Simulation summary

gaseous ScCp2(SiH3), name: bis(cyclopentadienyl)(silyl)scandium
functional: ωB97M-V//ωB97X-D3(BJ)
contribution of scandium 3d atomic orbitals to the molecular orbital holding the excess electron in the relaxed anion: 64 %
contribution of carbon 2p atomic orbitals to the molecular orbital holding the excess electron in the relaxed anion: 12 %
contribution of scandium 4s atomic orbitals to the molecular orbital holding the excess electron in the relaxed anion: 10 %
fraction of the relaxed anion's excess-electron orbital outside the occupied free-atom shells: 13 %
r.m.s. radius of the attached electron's orbital in the geometry-optimised anion: 1.7 Å